Simulation summary

Q: What does r²SCAN+SOC give for a LaRhGe(010) slab [C2/m] (8.8 Å film)?
A: The work function is 3.62 eV.

Q: What does DFT (r2SCAN) give for a Sc5PdGa4(110) slab [P4/mmm] (4.7 Å film)?
A: The work function is 3.77 eV.

Q: What does DFT (PBEsol) give for a TiZnGa(11-20) slab [P63/mmc] (4.2 Å film)?
A: The work function is 4.58 eV.

Q: What does r²SCAN+SOC give for a NbW2Ge2Si4(110) slab [I4mm] (9.2 Å film)?
A: The work function is 4.25 eV.

Task: estimate the HISS result for a MgNi2Al(110) slab [Fm-3m] (8.3 Å film).
Answer: work function 4.40 eV

Q: What does DFT (r2SCAN) give for a Cr5Mn(110) slab [C2/m] (10.6 Å film)?
A: The work function is 4.01 eV.

Task: estimate the hybrid DFT (HSE06) result for a film with its surfaces parallel to the (10-10) planes of YNi2Ge (about 10 Å thick (on the ordered crystal's own axes), with Pt for the outermost Ni).
Answer: work function 3.63 eV

Q: What does HSEsol give for the (101) surface of Sc3Zn2In [P4/mmm] (9.5 Å film)?
A: The work function is 3.70 eV.

Q: What does HISS give for a NbVRu2(110) slab [P4/mmm] (8.2 Å film)?
A: The work function is 4.73 eV.

Task: estimate the DFT (LDA) result for a Ca2AlF8(100) slab [C2/m] (8.8 Å film).
Answer: work function 7.92 eV

Q: What does DFT (PBEsol) give for the (10-10) surface of Ti6In2O [P-3m1] (15.2 Å film)?
A: The work function is 4.19 eV.

Q: What does r²SCAN+SOC give for a Sr2AgGa(010) slab [Amm2] (4.5 Å film)?
A: The work function is 2.24 eV.